First-principles data

Task: estimate the RPBE result for the Σ39 (111) twist grain boundary in fcc Rh (remark: the same calculation in r2SCAN missed its lab check).
Answer: GB energy 0.600 J m-2